Simulation summary

We ran PBEsol on CuSn₄ in Ccce (uniaxially strained by +2% along [010]) (remark: doubtful) and found that its strain energy is 2.812 meV per atom.